Computed values

vdW-DF-cx run on anti-ThCr2Si2-type BiLa2O2, tantalum-on-bismuth substitution (Ta_Bi), substitution level 1/5 (remark: doubtful: it includes the strain energy of another functional's geometry) finished: substitutional energy = 6.06 eV
PET-OMat-S (machine-learned potential) run on CdPbSeSn2Te3 in Pmmm, No. 47 finished: θD from the mean sound velocity = 181.0 K
HSE06 run on Cs2CrF6, (110) film, about 13 Å thick finished: highest spin magnetic moment among all atomic sites = 1.746 μ_B
r2SCAN run on Al3As2Ga3Sb4 in Pmm2, No. 25, silicon-on-arsenic substitution (Si_As), substitution level 1/8 (remark: doubtful) finished: substitutional energy = 1.48 eV
r2SCAN+rVV10 run on CrIr5(110) slab in P4/mmm, No. 123, t_film = 3.8 Å (remark: doubtful: the cells may be in different spin or electronic states, so their differences needn't come from the stated change) finished: surface formation energy = 3.61 J m-2
r2SCAN run on NbO8Ti2V in Immm, No. 71, ruthenium-on-titanium substitution (Ru_Ti), substitution level 1/8 (remark: doubtful) finished: substitutional energy = 6.39 eV
PBEsol run on NbNi in P4/nmm, No. 129 finished: DOS near EF (about ±0.4 eV) = 0.722 states/eV per atom, Voigt–Reuss–Hill shear modulus = 46.75 GPa, E_Hill = 130.5 GPa, elastic stiffness constant C11 = 237.6 GPa, elastic stiffness constant C12 = 222.0 GPa, elastic stiffness constant C13 = 164.3 GPa [experiment: NbNi (amorphous): Young's modulus = 129.4 GPa]
HSE06 run on Al6Co5Fe in Cmmm, No. 65 finished: DOS near EF (about ±0.4 eV) = 0.136 states/eV per atom
HSE06 run on LaPdAgSn2 in P4/nmm, neutral Sn vacancy (4-fold site), 30-atom cell, from the pure elements (remark: doubtful: it includes the strain energy of another functional's geometry) finished: E_form = 1.93 eV
MACE-MPA-0 (machine-learned potential) run on Cu2La3Zn7 in C2/m, No. 12 finished: formation energy per atom = -0.30 eV atom⁻¹
r2SCAN+SOC run on Ca3Zn2Ga9 in C2/m, Ba substituting for Ca (12-fold site), 1 in 6 (remark: doubtful: it includes the strain energy of another functional's geometry) finished: substitutional energy = 0.40 eV
MACE-MPA-0 (machine-learned potential) run on Al2InP3 in P3m1, No. 156, zinc-on-aluminum substitution (Zn_Al) (site 4 of 4), substitution level 1/16 finished: substitutional energy = 0.65 eV
PET-OMat-S+D3(BJ) (machine-learned potential) run on As5Ga7Sb2 in Cm, No. 8, silicon-on-antimony substitution (Si_Sb) (site 1 of 2), substitution level 1/6 finished: substitutional energy = 0.33 eV
optB86b-vdW run on Y2Rh3Au in R-3m, neutral Y-on-Au antisite, 24-atom cell finished: DOS near EF (about ±0.4 eV) = 0.787 states/eV per atom
r2SCAN+D3(BJ)-ATM run on NaBa3BiO6 in R-3c, N substituting for O, 1 in 24 finished: computed largest spacing between adjacent energy levels near the Fermi level = 1.356 eV, computed E_LUMO − E_HOMO = 1.356 eV
PBEsol run on As2Cr3Fe3Ge(10-10) slab in P-62m, No. 189, t_film = 5.1 Å (remark: doubtful) finished: work function = 4.13 eV
HSE06 run on Cu3O12Ti4 in Im-3, No. 204, neutral oxygen interstitial (O_i), vs. pure elements, 38 atoms/cell (remark: doubtful: it includes the strain energy of another functional's geometry) finished: E_form = 2.14 eV
PBEsol run on CSi5Sn2 in Cm, No. 8 finished: bulk elastic modulus = 89 GPa
PBEsol run on MgRuNiGa in F-43m finished: bulk elastic modulus = 161 GPa
HSEsol run on Hf2N4Ti3 in P-3m1, No. 164 finished: DOS near EF (about ±0.4 eV) = 0.327 states/eV per atom
optB86b-vdW run on LaPd6Si4 in P-6m2, No. 187 finished: DOS near EF (about ±0.4 eV) = 0.452 states/eV per atom
LDA run on Cl6Mg2Mn, two-dimensional (2D) nanosheet finished: CBM depth below vacuum = 4.91 eV
HSE06 run on Al2Ga4N3P3 in P2, No. 3, neutral phosphorus monovacancy (V_P) (next to 2 Al and 2 Ga), 24-atom supercell finished: computed E_LUMO − E_HOMO = 0.000 eV
r2SCAN run on AgAuGe2La in I-4m2, No. 119 finished: formation energy per atom = -0.59 eV atom⁻¹